Simulation summary

Task: estimate the PBEsol ΔSCF on HSE06 geometries result for a Si atom (bonded to 4 Si at 2.34 to 2.37 Å; 3.9 Å from the defect's centre; 8.8 Å into the Si from the interface) at a Si vacancy (charge 0; 8.8 Å into the Si from the interface) in a stack of SiO₂/Si(001) (model 3) (remark: atoms' shifts narrowly missed their lab check; one small model of the interface; the frozen core made Si's shifts 12% too large in test molecules).
Answer: Si 2p core-level shift relative to the mean binding energy inside defect-free Si -0.09 eV, Si 2p ΔBE (initial-state part, ref. mean BE inside the Si without the defect) -0.03 eV and total minus initial-state Si 2p binding energy shift, both relative to the interior average of the defect-free Si -0.06 eV